Simulation summary

According to r2SCAN meta-GGA, K$_{2}$ThSnSeS$_{3}$ (space group Pm) has a volume of 29.0 Å³/atom.